Simulation summary

We ran r2SCAN on Bi₅AsSe₄Te₅ (space group P3m1, no. 156) (remark: doubtful: the gap is so narrow that the bands may be inverted) and found that its me* is 0.36 m₀.
We ran PW91 on an atomically thin sheet of GePH₆F and found that its me* is 0.52 m₀.
When MgLaLuS₄ (space group I4mm, no. 107) is calculated with r²SCAN+rVV10, the me* is 0.52 m₀.
When ordered Ca₀.₅Sr₀.₅ZrO₃ (space group Cmmm, no. 65) is calculated with WC, the me* is 0.52 m₀.
We ran PBE on Cu₃TaAs₂I₂ (space group Cmm2, no. 35) ((010) biaxial strain, ε = -0.75%) (remark: doubtful) and found that its me* is 0.96 m₀.
We ran PBEsol on Sr4Sb2O (space group I4/mmm) (on the lattice of Ca4Sb2O) and found that its me* is 0.11 m₀.
When KLaZr2O6 (space group I-42m) (-3.6% biaxial strain in the (001) plane, other dimensions held) is calculated with PBEsol, the me* is 1.08 m₀.
When Sr₂LaTaO₆ (space group Pmm2, no. 25) (at p = 2 GPa) is calculated with mBJ, the me* is 1.44 m₀.
When In₂AlN₃ (space group P3m1, no. 156) ((0001) biaxial strain, ε = +2%) is calculated with mBJ, the me* is 0.17 m₀.
We ran r2SCAN on GeSi₂ (space group P3m1, no. 156) (uniaxial strain ∥ [0001]: +2%) and found that its me* is 0.28 m₀.
We ran PBE on 2H-silicon carbide (biaxially strained by +1.5% in the (0001) plane, cell otherwise fixed) and found that its me* is 0.37 m₀. As measured, unstrained SiC (phase not stated) has an electron mass of 0.6 m_e.
We ran PBE on ordered Hf₀.₂₅Zr₀.₇₅S₂ (space group C222, no. 21) and found that its me* is 0.21 m₀.
When alpha-quartz silica is calculated with PBE+D3(BJ), the me* is 0.50 m₀. In the lab, SiO2 (amorphous) shows an electron mass of 0.5 m_e (film, tunnelling effective mass, thermally grown thin oxide, Fowler-Nordheim tunnelling).
We ran rev-vdW-DF2 on ordered Ge₀.₅Si₂.₅N₄ (space group Pm, no. 6) ((010) biaxial strain, ε = -1%) and found that its me* is 0.49 m₀.
We ran PBEsol on ordered Ga₁.₅Al₀.₅O₃ (space group R3, no. 146) ((0001) biaxial strain, ε = +1.6%) and found that its me* is 0.26 m₀.
We ran PBE on RbTlO (space group P4/nmm, no. 129) (remark: doubtful) and found that its me* is 0.67 m₀.
We ran GLLB-SC on LiNbO3-type lithium tantalate (remark: doubtful) and found that its me* is 1.26 m₀.
When Mg₃Zn₄O₇ (space group R3m, no. 160) is calculated with PBE, the me* is 0.25 m₀.
We ran PBE+D3(BJ) on monoclinic Ga2S3 (space group Cc) and found that its me* is 0.24 m₀.
We ran GLLB-SC on RbInTe2 (space group I4/mcm) and found that its me* is 0.30 m₀.
We ran vdW-DF-C09 on Ca₄AsI₅ (space group I4/mmm, no. 139) and found that its me* is 0.41 m₀.
When KNaSbNbO₆ (space group F-43m, no. 216) ((110) biaxial strain, ε = -1.5%) is calculated with mBJ (remark: doubtful), the me* is 0.35 m₀.
When ScCu₂AlO₄ (space group C2/m, no. 12) ((001) biaxial strain, ε = +1%) is calculated with PBEsol, the me* is 0.64 m₀.
When B3AsSb2 (space group I-4m2) is calculated with PBEsol, the me* is 0.31 m₀.